| Crystal | Space group | Theory | Result |
|---|---|---|---|
| KTi(SO4)2·H2O | P2_1/m | r²SCAN+U | 3p orbital population per S atom (occupied states) 1.2; barycentre of the filled part of the S 3p band referenced to the valence band edge E_v -8.02 eV; 2p orbital population per O atom (occupied states) 4.9; barycentre of the filled part of the O 2p band referenced to the valence band edge E_v -4.91 eV |
| Al6Au12La | R-3m | r²SCAN | width of the energy range where the principal components of Re ε differ in sign 0.00 eV; mean interband ε″ (800–2500 nm) 72 |
| URh2Tl2Se6 | C2/m | r²SCAN+rVV10 | ρ × λ (worst axis) 140 ×10⁻¹⁶ Ω m²; current spin polarisation P 63 % |
| Al8CoLa2 | P4/mmm | r²SCAN | nearest-neighbour Co–Al distance 2.51 Å; closest Al–Al contact distance 2.56 Å; nearest-neighbour La–Al distance 3.06 Å |